First-principles data

## Zr$_{3}$Se$_{2}$Te$_{4}$ (space group No. 164), -0.75% (0001) biaxial strain
r²SCAN+D3(BJ) results
average volume per atom: 28.6 Å^3/atom

## Ni$_{2}$GaSnAl (space group No. 11)
r²SCAN+rVV10 results
average DOS within approximately ±0.4 eV of the Fermi level: 0.230 states/eV per atom
total-energy difference E − E(ordered P2/m): 6.086 meV atom⁻¹

## AgCdAlTe$_{3}$ (space group No. 8), -0.8% (001) biaxial strain
DFT (r2SCAN) results
average volume per atom: 32.0 Å^3/atom

## IrTl$_{2}$SbO$_{8}$ (space group No. 65)
SCAN+rVV10 results
average volume per atom: 12.9 Å^3/atom

## Hf$_{3}$Ta$_{2}$SbN$_{6}$ (space group No. 156)
DFT (r2SCAN) results
formation energy per atom: -1.23 eV per atom

## Li$_{7}$SbO$_{6}$ (space group No. 146)
mBJ results
theoretical bandgap energy: 5.78 eV

## half-Heusler ErNiBi
PBEsol+DMFT results
largest long-lived d-shell local moment in the paramagnetic state: 0.001 μB
max. d-shell μ$_{inst}$: 0.941 μB

## Mg2C (space group Fm-3m), -0.75% biaxial strain in the (001) plane
rSCAN results
theoretical direct gap E$_{g}$,dir: 1.901 eV

## Zr$_{2}$Ge (space group No. 129)
DFT (r2SCAN) results
bulk elastic modulus: 120 GPa

## Ba2LaNbO6 (space group C2/m), +4.5% shear strain between [010] and [100]
HSE12 results
theoretical direct gap E$_{g}$,dir: 5.170 eV

## LiSmCu$_{2}$P$_{2}$ (space group No. 164)
DFT (PBEsol) results
average DOS within approximately ±0.2 eV of the Fermi level: 1.630 states/eV per atom
spin polarization around the Fermi energy: 87.55 %
highest spin moment of any atom: 5.283 μB

## BaVSSe$_{2}$ (space group No. 38), FM state
DFT (PBEsol) results
formation energy per atom: -1.30 eV per atom

## AgAuNiSn (space group No. 156), under 10 GPa
AM05 results
average volume per atom: 15.7 Å^3/atom

## CoPt$_{3}$Ni$_{12}$ (space group No. 123)
DFT (PBEsol) results
average DOS within approximately ±0.4 eV of the Fermi level: 1.472 states/eV per atom
spin polarization around the Fermi energy: -54.42 %
highest spin moment of any atom: 1.799 μB

## SrRuO3 (space group Pnma), +1.12% shear strain between [010] and [100]
DFT (PBEsol) results
average DOS within approximately ±0.4 eV of the Fermi level: 0.833 states/eV per atom
strain energy E$_{s}$: 0.306 meV atom⁻¹
shearing stress: 0.740 GPa

## neptunium trihydride (space group No. 164), (0001) plane strained biaxially by +3.6%, remaining dimensions unchanged
DFT (PBEsol) results
theoretical bandgap energy: 0.00 eV